Computed values

Zn4Cu5Te3O18 [C2/c, #15]
functional: r²SCAN
linear pressure coefficient of E_g: -8.4 meV/GPa
computed slope of E_g versus the natural logarithm of volume: 1.11 eV
computed rate of change of the minimum vertical gap with the natural logarithm of volume: 1.08 eV
relative change in magnetic moment per unit volumetric strain, (dM/M)/(dV/V): 0.04
bulk modulus: 132 GPa

AgSiP [R3m, #160]
functional: r²SCAN
linear pressure coefficient of E_g: -2.2 meV/GPa
computed slope of E_g versus the natural logarithm of volume: 0.16 eV
computed rate of change of the minimum vertical gap with the natural logarithm of volume: 2.10 eV
bulk modulus: 70.0 GPa

BaCo2(P2O7)2 [P-1]
functional: r2SCAN+U
linear pressure coefficient of E_g: 35.7 meV/GPa
computed slope of E_g versus the natural logarithm of volume: -2.00 eV
computed rate of change of the minimum vertical gap with the natural logarithm of volume: -2.10 eV
relative change in magnetic moment per unit volumetric strain, (dM/M)/(dV/V): -0.01
bulk modulus: 56.1 GPa

Sr2LiSiO4F [P21/m, #11]
functional: r²SCAN
linear pressure coefficient of E_g: 75.6 meV/GPa
computed slope of E_g versus the natural logarithm of volume: -6.53 eV
computed rate of change of the minimum vertical gap with the natural logarithm of volume: -6.95 eV
bulk modulus: 86.4 GPa

Y2Ba3O6 [I4/mmm, #139]
functional: r²SCAN
linear pressure coefficient of E_g: 33.3 meV/GPa
computed slope of E_g versus the natural logarithm of volume: -3.03 eV
computed rate of change of the minimum vertical gap with the natural logarithm of volume: -3.03 eV
bulk modulus: 90.8 GPa

FeTeBr7 [P1, #1]
functional: r2SCAN+U+rVV10
linear pressure coefficient of E_g: -113 meV/GPa
computed slope of E_g versus the natural logarithm of volume: 1.36 eV
computed rate of change of the minimum vertical gap with the natural logarithm of volume: 1.13 eV
relative change in magnetic moment per unit volumetric strain, (dM/M)/(dV/V): 0.04
bulk modulus: 12.1 GPa

type-IV clathrate silicon [P6/mmm, #191]
functional: r²SCAN
linear pressure coefficient of E_g: -40.4 meV/GPa
computed slope of E_g versus the natural logarithm of volume: 3.18 eV
computed rate of change of the minimum vertical gap with the natural logarithm of volume: 3.06 eV
bulk modulus: 78.7 GPa
measured: Si (Fd-3m): pressure slope of the gap = -14.4 meV/GPa (298 K, indirect gap); Si (cubic diamond, Fd-3m): bulk modulus = 98 GPa (298 K)

Fe3Na5F14 [P21/c, #14]
functional: r2SCAN+U
linear pressure coefficient of E_g: -16.5 meV/GPa
computed slope of E_g versus the natural logarithm of volume: 0.72 eV
computed rate of change of the minimum vertical gap with the natural logarithm of volume: 0.72 eV
relative change in magnetic moment per unit volumetric strain, (dM/M)/(dV/V): 0.00
bulk modulus: 43.5 GPa

Cu2As4S3Cl2 [P21/m, #11]
functional: r2SCAN+rVV10
linear pressure coefficient of E_g: -11.5 meV/GPa
computed slope of E_g versus the natural logarithm of volume: 0.28 eV
computed rate of change of the minimum vertical gap with the natural logarithm of volume: 0.16 eV
bulk modulus: 24.7 GPa

Cs2LiBiBr6 [Fm-3m]
functional: r2SCAN+rVV10
linear pressure coefficient of E_g: -9.2 meV/GPa
computed slope of E_g versus the natural logarithm of volume: 0.20 eV
computed rate of change of the minimum vertical gap with the natural logarithm of volume: -0.89 eV
bulk modulus: 21.8 GPa

selenium monosulfide [C2, #5]
functional: r2SCAN+rVV10
linear pressure coefficient of E_g: 18.5 meV/GPa
computed slope of E_g versus the natural logarithm of volume: -0.23 eV
computed rate of change of the minimum vertical gap with the natural logarithm of volume: -0.29 eV
bulk modulus: 12.7 GPa

C17H11LaO11 [P-1]
functional: r2SCAN+rVV10
linear pressure coefficient of E_g: -42.9 meV/GPa
computed slope of E_g versus the natural logarithm of volume: 0.71 eV
computed rate of change of the minimum vertical gap with the natural logarithm of volume: 0.57 eV
bulk modulus: 16.4 GPa